Calculated properties

Crystal & Symmetry & Method & Theoretical energy gap [eV] \\
\hline
InO$_4$Ta & C2/m & PBEsol & 3.45 \\